Simulation summary

formula  symmetry  case  functional  remark  result  experiment
RuK4O4  #12  -  MACE-MPA-0 (machine-learned potential)  -  lowest q = 0 optical phonon frequency ν_opt (minus sign if imaginary) 96.04 cm^-1  -
β-BeO  -  -0.5% biaxial strain in the (001) plane  DFT-PBEsol  -  lowest q = 0 optical phonon frequency ν_opt (minus sign if imaginary) 178.6 cm^-1; mean high-frequency relative permittivity 3.045; n_avg (long-wavelength limit, mean over directions) 1.745; refractive index difference ne − no -0.013  unstrained BeO (P63mc): size of the birefringence = 0.014 (single crystal); unstrained BeO (alpha, P63mc): electronic permittivity = 3 (300 K, approximate); unstrained BeO (phase not stated): refractive index = 1.73 (at 589 nm, single value)
Pt4ScMgSi2  #38  -  PET-OMAD-S (machine-learned potential)  -  lowest q = 0 optical phonon frequency ν_opt (minus sign if imaginary) 69.37 cm^-1  -
Bi2O2ClBr  -  nanosheet, +2% biaxial strain in its plane  DFT-r2SCAN  -  lowest q = 0 optical phonon frequency ν_opt (minus sign if imaginary) 33.33 cm^-1  -
tetragonal CHN  I4mm  at 1 GPa  DFT (LDA)  -  lowest q = 0 optical phonon frequency ν_opt (minus sign if imaginary) 289.7 cm^-1  -
Pb4CdSe5  #139  -  PET-OMat-S (machine-learned potential)  -  lowest q = 0 optical phonon frequency ν_opt (minus sign if imaginary) -52.27 cm^-1  -
NiMo2W  #123  -  DFT-PBEsol  -  lowest q = 0 optical phonon frequency ν_opt (minus sign if imaginary) 164.3 cm^-1  -
Bi2SnCu  #122  -  PET-OMAD-S (machine-learned potential)  -  lowest q = 0 optical phonon frequency ν_opt (minus sign if imaginary) 23.50 cm^-1  -
AlMo2Mn  F-43m  -  PET-OMat-S (machine-learned potential)  not the ground state  lowest q = 0 optical phonon frequency ν_opt (minus sign if imaginary) 168.5 cm^-1  -
Si4Ge3Sn  #25  -  DFT-PBEsol  -  lowest q = 0 optical phonon frequency ν_opt (minus sign if imaginary) 66.01 cm^-1  -
CoFe4As4  #87  -  MACE-MPA-0 (machine-learned potential)  -  lowest q = 0 optical phonon frequency ν_opt (minus sign if imaginary) 92.11 cm^-1  -
Pt9FeTi2  #123  -  EAM (force field)  not the ground state  lowest q = 0 optical phonon frequency ν_opt (minus sign if imaginary) 52.12 cm^-1  -
AgK2Br7  #139  -  DFT (LDA)  -  lowest q = 0 optical phonon frequency ν_opt (minus sign if imaginary) -40.54 cm^-1  -
Ga2Cu5ZnCa4  #38  -  PET-OMAD-S (machine-learned potential)  -  lowest q = 0 optical phonon frequency ν_opt (minus sign if imaginary) 80.37 cm^-1  -
PuPd3C  Pm-3m  -  DFT-HSE06  doubtful  lowest q = 0 optical phonon frequency ν_opt (minus sign if imaginary) -29.01 cm^-1  -
Mn2N  #162  -  DFT-HSE06  doubtful  lowest q = 0 optical phonon frequency ν_opt (minus sign if imaginary) 122.6 cm^-1  -
C10H7Sb3  #2  at 1.5 GPa  r2SCAN+D3(BJ)  -  lowest q = 0 optical phonon frequency ν_opt (minus sign if imaginary) 27.45 cm^-1  -
Ni4Ti3  #139  -  PET-OMat-S (machine-learned potential)  -  lowest q = 0 optical phonon frequency ν_opt (minus sign if imaginary) 101.4 cm^-1  -
Al3Ni  #47  -  PET-OMAD-S (machine-learned potential)  -  lowest q = 0 optical phonon frequency ν_opt (minus sign if imaginary) 156.8 cm^-1  -
CoGaF6  #148  -  DFT-PBEsol  -  lowest q = 0 optical phonon frequency ν_opt (minus sign if imaginary) 123.0 cm^-1  -
Ti2FeCo9  P4/mmm  -  EAM (force field)  -  lowest q = 0 optical phonon frequency ν_opt (minus sign if imaginary) 98.31 cm^-1  -
WS2  -  nanosheet, +0.5% biaxial strain in its plane  DFT-r2SCAN  -  lowest q = 0 optical phonon frequency ν_opt (minus sign if imaginary) 293.2 cm^-1  -
Pb2SnSi13  #111  -  MACE-MPA-0 (machine-learned potential)  -  lowest q = 0 optical phonon frequency ν_opt (minus sign if imaginary) 51.87 cm^-1  -
Ag2InBS4  I-4  -  PET-OMAD-S (machine-learned potential)  -  lowest q = 0 optical phonon frequency ν_opt (minus sign if imaginary) 37.15 cm^-1  -
Ni2PdWGe2  #99  -  DFT-HSE06  -  lowest q = 0 optical phonon frequency ν_opt (minus sign if imaginary) 91.29 cm^-1  -
BiCrO3  #221  -  SevenNet-0 (machine-learned potential)  not the ground state  lowest q = 0 optical phonon frequency ν_opt (minus sign if imaginary) -186.7 cm^-1  -
Nb8Pb  I4/mmm  -  GFN1-xTB (tight binding)  -  lowest q = 0 optical phonon frequency ν_opt (minus sign if imaginary) 52.86 cm^-1  -
LiCuPdLa  #160  -  DFT-HSE06  -  lowest q = 0 optical phonon frequency ν_opt (minus sign if imaginary) 77.76 cm^-1  -
Tl3Pt2  #164  -  DFT-PBEsol  -  lowest q = 0 optical phonon frequency ν_opt (minus sign if imaginary) 57.83 cm^-1  -
BeLi2Si  #216  -  DFT-PBEsol  -  lowest q = 0 optical phonon frequency ν_opt (minus sign if imaginary) 342.4 cm^-1  -
C9H5F3MoO3  #1  at 8 GPa  rVV10  -  lowest q = 0 optical phonon frequency ν_opt (minus sign if imaginary) 66.94 cm^-1  -
MoVSi  #62  -  PET-OMat-S (machine-learned potential)  -  lowest q = 0 optical phonon frequency ν_opt (minus sign if imaginary) 114.2 cm^-1  -